DFT results

According to r2SCAN+rVV10, NO adsorbed on hydroxylated m-HfO2(-111), 2.3 terminal + 2.3 bridging OH nm⁻² (coverage 0.76 per nm², intact) has an E_def,surf of 0.04 eV, an adsorbate strain energy (distortion/interaction analysis) of 0.00 eV, an interaction energy between the deformed adsorbate and the deformed surface of -0.62 eV, a dispersion component of the adsorption energy from the nonlocal correlation functional of -0.15 eV, a ΔZPE of adsorption of 0.04 eV and a highest harmonic wavenumber of the adsorbate of 1948 cm-1.
At the r2SCAN+rVV10 level, HBr adsorbed on the clean TiN(100) surface (coverage 0.86 per nm², intact) (remark: the program warned about an electronic state; at best metastable, as a reacted form is lower in r2SCAN+rVV10) shows an E_def,surf of 0.00 eV, an adsorbate strain energy (distortion/interaction analysis) of 0.00 eV, an interaction energy between the deformed adsorbate and the deformed surface of -0.30 eV, a dispersion component of the adsorption energy from the nonlocal correlation functional of -0.15 eV, a ΔZPE of adsorption of 0.03 eV and a highest harmonic wavenumber of the adsorbate of 2506 cm-1.
At the r2SCAN+rVV10 level, H2S adsorbate on the clean (0001) surface of cobalt (coverage 1.19 per nm², intact) (remark: at best metastable, as a reacted form is lower in r2SCAN+rVV10) shows an E_def,surf of 0.12 eV, an adsorbate strain energy (distortion/interaction analysis) of 0.01 eV, an interaction energy between the deformed adsorbate and the deformed surface of -1.03 eV, a dispersion component of the adsorption energy from the nonlocal correlation functional of -0.24 eV, a ΔZPE of adsorption of 0.08 eV and a highest harmonic wavenumber of the adsorbate of 2482 cm-1.
At the r2SCAN+rVV10 level, AlMe3 adsorbed on θ-TaN(0001), with a full layer of NH in the places of the next N (coverage 1.12 per nm², intact) (remark: an idealized termination) shows an E_def,surf of 0.81 eV, an adsorbate strain energy (distortion/interaction analysis) of 0.79 eV, an interaction energy between the deformed adsorbate and the deformed surface of -2.50 eV and a dispersion component of the adsorption energy from the nonlocal correlation functional of -0.46 eV.
According to r2SCAN+rVV10, atomic O adsorbed on dried amorphous SiO2, with strained, exposed Si and 1.4 free OH per nm² (coverage 0.69 per nm²) (remark: one small patch, and a learned potential made the glass; the surface is metastable, as it has a lower form; a bond of the surface opens) has an E_def,surf of 2.68 eV, an interaction energy between the deformed adsorbate and the deformed surface of -5.17 eV, a dispersion component of the adsorption energy from the nonlocal correlation functional of -0.06 eV, a ΔZPE of adsorption of 0.10 eV and a highest harmonic wavenumber of the adsorbate of 941 cm-1.
According to r2SCAN+rVV10, InMe2Cl adsorbed on hydroxylated α-Al2O3(0001), with 15.3 bridging OH per nm² (coverage 0.73 per nm², intact) has an E_def,surf of 0.59 eV, an adsorbate strain energy (distortion/interaction analysis) of 0.63 eV, an interaction energy between the deformed adsorbate and the deformed surface of -2.92 eV and a dispersion component of the adsorption energy from the nonlocal correlation functional of -0.44 eV.
At the r2SCAN+rVV10 level, O adsorbed on the clean m-ZrO2(-111) surface (coverage 0.75 per nm²) shows an E_def,surf of 0.52 eV, an interaction energy between the deformed adsorbate and the deformed surface of -3.28 eV, a dispersion component of the adsorption energy from the nonlocal correlation functional of -0.10 eV, a ΔZPE of adsorption of 0.08 eV and a highest harmonic wavenumber of the adsorbate of 915 cm-1.
At the r2SCAN+rVV10 level, CF2 adsorbate on the clean (111) surface of copper (coverage 1.14 per nm², intact) shows an E_def,surf of 0.08 eV, an adsorbate strain energy (distortion/interaction analysis) of 0.06 eV, an interaction energy between the deformed adsorbate and the deformed surface of -1.81 eV, a dispersion component of the adsorption energy from the nonlocal correlation functional of -0.21 eV, a ΔZPE of adsorption of 0.04 eV and a highest harmonic wavenumber of the adsorbate of 1046 cm-1.
At the r2SCAN+rVV10 level, NO adsorbed on Si(100)-(2×1), with one OH and one H on each dimer, and every OH on the same side of the row (coverage 0.85 per nm², intact) (remark: at best metastable, as a reacted form is lower in r2SCAN+rVV10) shows an E_def,surf of 0.04 eV, an adsorbate strain energy (distortion/interaction analysis) of 0.00 eV, an interaction energy between the deformed adsorbate and the deformed surface of -0.28 eV, a dispersion component of the adsorption energy from the nonlocal correlation functional of -0.11 eV, a ΔZPE of adsorption of 0.03 eV and a highest harmonic wavenumber of the adsorbate of 1946 cm-1.
According to r2SCAN+rVV10, InMe3 adsorbed on fluorinated bixbyite Y2O3(111), with 3.1 bridging F per nm² (coverage 0.52 per nm², intact) has an E_def,surf of 0.19 eV, an adsorbate strain energy (distortion/interaction analysis) of 0.25 eV, an interaction energy between the deformed adsorbate and the deformed surface of -2.22 eV and a dispersion component of the adsorption energy from the nonlocal correlation functional of -0.44 eV.
According to r2SCAN+rVV10, SiH(NMe2)3 adsorbed on β-Si3N4(0001) with 6.0 OH and 6.0 NH per nm² (coverage 0.67 per nm², intact) (remark: the surface is metastable, as it has a lower form) has an E_def,surf of 0.39 eV, an adsorbate strain energy (distortion/interaction analysis) of 0.18 eV, an interaction energy between the deformed adsorbate and the deformed surface of -1.52 eV and a dispersion component of the adsorption energy from the nonlocal correlation functional of -0.53 eV.
According to r2SCAN+rVV10, HCl adsorbed on Ge(100)-(2×1), with one OH and one H on each dimer, and every OH on the same side of the row (coverage 0.78 per nm², intact) (remark: at best metastable, as a reacted form is lower in r2SCAN+rVV10) has an E_def,surf of 0.17 eV, an adsorbate strain energy (distortion/interaction analysis) of 0.11 eV, an interaction energy between the deformed adsorbate and the deformed surface of -0.69 eV, a dispersion component of the adsorption energy from the nonlocal correlation functional of -0.16 eV, a ΔZPE of adsorption of 0.04 eV and a highest harmonic wavenumber of the adsorbate of 1794 cm-1.
At the r2SCAN+rVV10 level, MoCl5 on clean C54-TiSi2(001) (coverage 0.64 per nm², intact) (remark: the thin slab distorts; the surface is metastable, as it has a lower form; at best metastable, as a reacted form is lower in r2SCAN+rVV10) shows an E_def,surf of 0.54 eV, an adsorbate strain energy (distortion/interaction analysis) of 3.51 eV, an interaction energy between the deformed adsorbate and the deformed surface of -11.53 eV, a dispersion component of the adsorption energy from the nonlocal correlation functional of -0.69 eV, a ΔZPE of adsorption of 0.02 eV and a highest harmonic wavenumber of the adsorbate of 418 cm-1.
According to r2SCAN+rVV10, Sn(NMe2)4 adsorbed on bare AlN(10-10) (coverage 0.59 per nm², intact) (remark: at best metastable, as a reacted form is lower in r2SCAN+rVV10) has an E_def,surf of 0.86 eV, an adsorbate strain energy (distortion/interaction analysis) of 2.41 eV, an interaction energy between the deformed adsorbate and the deformed surface of -8.58 eV and a dispersion component of the adsorption energy from the nonlocal correlation functional of -0.98 eV.
At the r2SCAN+rVV10 level, Cr(CO)6 adsorbate on the clean (111) surface of rhodium (coverage 1.01 per nm², intact) (remark: at best metastable, as a reacted form is lower in r2SCAN+rVV10) shows an E_def,surf of 0.00 eV, an adsorbate strain energy (distortion/interaction analysis) of 0.02 eV, an interaction energy between the deformed adsorbate and the deformed surface of -0.61 eV and a dispersion component of the adsorption energy from the nonlocal correlation functional of -0.50 eV.
According to r2SCAN+rVV10, H2O adsorbed on bare Ru(10-10) (coverage 1.09 per nm², intact) has an E_def,surf of 0.01 eV, an adsorbate strain energy (distortion/interaction analysis) of 0.01 eV, an interaction energy between the deformed adsorbate and the deformed surface of -0.87 eV, a dispersion component of the adsorption energy from the nonlocal correlation functional of -0.15 eV, a ΔZPE of adsorption of 0.08 eV and a highest harmonic wavenumber of the adsorbate of 3794 cm-1.